Task: estimate the transition-state theory on r2SCAN+rVV10 result for the reaction C6H4N3* + H2 → benzotriazole + H* at a full inhibitor layer of benzotriazole (bound by benzotriazole → C6H4N3* + ½ H2; 5.0 per nm²) on clean (100) surface of TiN (1.78 nm² cell, gas at 10 Pa) (remark: this method missed its lab check on layers' densities and losses).
Answer: Arrhenius activation energy Ea with the adsorbed state as initial state, T = 250 °C 0.47 eV, log10 of the attempt frequency for reaction from the adsorbed state in s⁻¹ at 250 °C 12.1, log10 of the surface reaction rate constant relative to the adsorbed state, k in s⁻¹, T = 250 °C 7.6, base-10 logarithm of the reverse rate coefficient in s⁻¹ at 250 °C 9.1, Arrhenius activation energy of the gaseous product's desorption step, 250 °C 1.93 eV and log10 of the pre-exponential factor for product desorption in s⁻¹ at 250 °C 19.1

Q: What does HSE06-D3(BJ)//r2SCAN+rVV10 give for dicarbonyl(methylcyclopentadienyl)(nitrosyl)molybdenum adsorbed on a full inhibitor layer of bis(dimethylamino)dimethylsilane (bound by SiMe2(NMe2)2 + H* → SiC4H12N* + C2H7N; 2.1 per nm²), less one molecule per cell, on amorphous SiO₂ surface bearing 4.1 OH groups per nm² (1.45 nm² cell) (remark: not checked against measurements; one patch of a glass that a learned potential made; the reference layer relaxed to a lower form; the slab has a lower form)?
A: The energy of molecular adsorption, with negative values meaning bound is -0.85 eV.

Task: estimate the transition-state theory on rev-vdW-DF2//r2SCAN+rVV10 result for the reaction Ru(EtCp)(dmpd) → C14H19Ru* + H* (by C-H scission; Ru(EtCp)(dmpd) = (2,4-dimethylpentadienyl)(ethylcyclopentadienyl)ruthenium) at a full inhibitor layer of acetylacetone (enol) (bound by Hacac → C5H7O2* + ½ H2; 2.7 per nm²) on bare Cu(111) (1.48 nm² cell, gas at 10 Pa) (remark: not checked against measurements; an unconfirmed saddle; assumes that the H is carried off; the inhibitors move aside, over an unknown barrier; with estimated vibrations).
Answer: log10 of the net rate per site in s⁻¹ at 150 °C, ignoring competing reactions -21.3, log10 of the net rate per site in s⁻¹ at 250 °C, ignoring competing reactions -17.5 and log10 of the net rate per site in s⁻¹ at 350 °C, ignoring competing reactions -14.8

Q: What does transition-state theory on HSE06-D3(BJ)//r2SCAN+rVV10 give for MoO2Cl2 adsorbed on a full inhibitor layer of aniline (bound by aniline + OH* → C6H6N* + H2O; 3.3 per nm²) on hydroxylated hexagonal La2O3(0001), with 10.0 OH per nm² (1.20 nm² cell) (remark: not checked against measurements; the slab has a lower form; the surface has many forms, and lower ones may exist; with estimated vibrations)?
A: The Arrhenius parameter Ea of molecular desorption at 400 °C is 0.75 eV, the 250 °C rate constant for desorption as the intact molecule, as log10(k/s⁻¹) is 9.2, the 400 °C rate constant for desorption as the intact molecule, as log10(k/s⁻¹) is 10.8 and the 550 °C rate constant for desorption as the intact molecule, as log10(k/s⁻¹) is 11.8.